ordered Cd0.2Zn0.8S0.8Te0.2 (space group R3m) by MACE-MPA-0 (machine-learned potential) => average volume per atom 23.2 Å^3/atom
Ba2O9SrTi3 (space group Cmmm) by PBEsol => average volume per atom 12.3 Å^3/atom
SiTi, (010)-oriented slab, t ≈ 7 Å, outermost Si atoms replaced with Al by r²SCAN => computed E_g 0.00 eV
KI (space group Fm-3m) by PBE => cell length a 7.187 Å [experiment: a = 7.07 Å]
In2NSb (space group R3m), (11-20) surface, t_film = 5.8 Å by PBEsol => work function Φ 4.46 eV
GaAlNP (space group P3m1), (11-20) surface, 7.0 Å film by PBE+D4 => electron affinity (EA) 4.27 eV
Al6AsP2Sb3 (space group Cm) by PBE (remark: doubtful: it includes the strain energy of another functional's geometry) => formation energy from the elements -0.31 eV per atom
AlTa, (110)-oriented slab, approximately 12 Å thick, {100} in cubic notation, with cobalt replacing the outermost aluminum by PBE => average DOS within approximately ±0.2 eV of the Fermi level 1.051 states/eV per atom
AgCuSn (space group I4/mmm), (001) surface, 6.4 Å film by PBE (remark: doubtful: the k-mesh, or the interpolation on it, may be too coarse) => average DOS within approximately ±0.2 eV of the Fermi level 0.236 states/eV per atom
Mo2Ta (space group Cmcm), (001) surface, t_film = 4.5 Å by PBEsol => mean nearest-neighbour (NN) spacing 2.602 Å, slab thickness between the outermost nuclei 2.216 Å, closest atom–atom distance 2.493 Å
MgTe3Zn2 (space group P3m1), (11-20) surface, t_film = 8.9 Å by vdW-DF-cx => ionization energy 5.44 eV
AlO8ScTa2 (space group Imm2) by PBEsol => computed widest gap in the density of states around E_F 2.715 eV, computed E_gap (HOMO-LUMO) 2.715 eV
Ge2O6Ti (space group C222) by rigid-ion Morse (force field) => average volume per atom 17.8 Å^3/atom
Ge6Si5Sn (space group Pm), neutral Ge monovacancy (site 1 of 6), 24-atom simulation cell by PBE => average nearest-neighbor outward relaxation at the defect site -0.174 Å, largest displacement of a host atom 0.418 Å
B2CNi2Y (space group I4/mmm) by MACE-MPA-0 (machine-learned potential) => formation energy from the elements -0.54 eV per atom
NY (space group P6_3/mmc), C-on-N substitution, 1 in every 24 substituted by PBEsol (remark: doubtful: the moment doesn't fit the electron count, so bands are partly filled on this k-mesh) => total spin moment per cell 0.750 Bohr magnetons, maximum site-projected spin moment 0.377 Bohr magnetons